When the (111) surface of Ti3Sn [Pm-3m] (ending in Ti3Sn over Ti3Sn) is calculated with r²SCAN, the vacuum work function is 4.2 eV.
We ran r2SCAN with HSE06 band edges on a V_P center in chalcopyrite Ga2AsP (in the growth that favours it most) (remark: further charges may be stable) and found that its ΔEf(q = +3) with the Fermi energy at the VBM is 1.84 eV, its ΔEf(q = +2) with the Fermi energy at the VBM is 1.90 eV, its ΔEf(q = +1) with the Fermi energy at the VBM is 1.76 eV, its ΔEf(q = 0) with the Fermi energy at the VBM is 2.65 eV, its ΔEf(q = -1) with the Fermi energy at the VBM is 3.36 eV and its ΔEf(q = -2) with the Fermi energy at the VBM is 5.14 eV.
When the (100) calcium indate surface [No. 227] (a half layer of Ca termination above 2 O, from the bulk band edges) is calculated with r²SCAN, the E_vac − E_VBM is 5.9 eV.
We ran r2SCAN+rVV10 on the (130) CsDyZnSe3 surface [No. 63] (Zn termination above Cs) (remark: 4f levels left out) and found that its scalar surface stress ½ Tr f (positive if tensile) is 0.3 N/m.
We ran r²SCAN on the (001) Eu8In3 surface [No. 2] (3 Eu termination above In) and found that its vacuum work function is 2.5 eV.
We ran r2SCAN with HSE06 band edges on a Li_Zn center in chalcopyrite zinc tin phosphide [No. 122] and found that its acceptor ionization energy (0/−) is 0.04 eV and its acceptor level (0/−) below Ec is 1.63 eV.
When the (023) dichromium carbide surface [No. 60] (Cr2C termination above Cr2C) is calculated with r²SCAN, the shift of the outer Cr atoms toward the vacuum, relative to the slab midplane is -0.04 Å.
We ran HSE06 on the (110) Cu2InAlTe4 surface [No. 82] (CuInTe2 termination above Te, from the bulk band edges) and found that its E_vac − E_CBM is 3.7 eV.
When migration of the As interstitial in bixbyite indium oxide (triply positive) is calculated with CCSD(T) embedded in RPA+ (remark: this method missed its lab check), the migration barrier in all three dimensions is 1.64 eV.
We ran r2SCAN with HSE06 band edges on a Zr_In center in In(SeO3)(OH) [No. 2] (site 2i at 0.31 0.69 0.49) and found that its ZPL energy for hole capture by the -1 charge state is 3.90 eV, its structural relaxation energy after a defect of charge -1 captures a hole is 2.03 eV, its mean phonon energy ħω for hole capture at q = -1 is 31 meV, its lower limit of the Huang-Rhys parameter for hole capture at q = -1 is 66.6, its classical barrier height Eb for nonradiative h⁺ capture at q = -1 is 0.43 eV and its luminescence peak if a centre of charge -1 captures a hole radiatively is 1.86 eV.
We ran HSE06 on Zr on La's site in La3Cu3Bi4 [I-43d] and found that its donor level (+/0) above Ev is 0.54 eV and its donor ionization energy (+/0) is 0.00 eV.
When a Ti_Ta center in wolframite-type scandium tantalate is calculated with r2SCAN with HSE06 band edges (remark: further charges may be stable), the zero-phonon line energy E_ZPL for capture of an electron by the defect with charge 0 is 4.68 eV, the Franck–Condon shift for electron capture at charge 0 is 1.24 eV, the average vibrational quantum for electron capture by a centre of charge 0 is 56 meV, the lower bound on the HR factor for electron capture at charge 0 is 22.1, the classical barrier for nonradiative electron capture in the 0 charge state is 2.39 eV and the vertical emission energy for radiative electron capture by the 0 state is 3.44 eV.